Simulation summary

According to PBE+D3(BJ), ZnCdBe2Te2Se2 (Cm) has a volume per atom of 23.4 Å³ per atom. At the PBE+D3 level, SnSiO4(100) surface (C2) (thickness t = 9.9 Å) shows an E_vac − E_CBM of 6.89 eV.